crystal, case, functional, remark, QTAIM charge on the reacting H atom at the transition state [e], QTAIM charge on the reacting Nb atom at the transition state [e], QTAIM charge on the reacting F atom at the transition state [e]
"hydroxylated monoclinic HfO2(-111), with 2.3 terminal OH and 2.3 bridging OH per nm²", "reaction O-H* + NbF5 → O-NbF4* + HF (first ligand exchange), 1.31 nm² cell", r2SCAN+rVV10, charges from the smooth valence density, 0.72, 2.99, -0.74